With r2SCAN+rVV10, we obtain for one Kr atom in amorphous SiBCN containing 8 atomic percent hydrogen (modeled as Si28B24N54C8H10) (at one cell's bottleneck, in a ring of 8 Si, 3 B and 11 N atoms, centred 1.94 Å from the nearest atom of the undisturbed glass, closest contact Kr to H 2.37 Å) (remark: not checked against measurements; the glass is a bond-switching model) a barrier to permeation (highest point of the easiest path through the glass, relative to the free gas) of 2.20 eV and a zero-point correction to the barrier to permeation of 0.02 eV.